Computed values

Within rev-vdW-DF2, the band of the Si-O stretch of OH bonded to Si (mixed with the motion of the slab's own bonds; the higher in wavenumber of 2 such; one mode per cell) at the reacting site before the step O-HfCl3* + H2O → O-HfCl2(OH)* + HCl (earlier: HfCl4 binds at O-H and loses Cl as HCl) on (101)-oriented alpha-cristobalite SiO₂ with 4.9 Q3 Si-OH surface sites per nm² (cell covering 1.6 square nanometres) is found to have a mean length of the bonds involved in the stretch of 1.625 Å.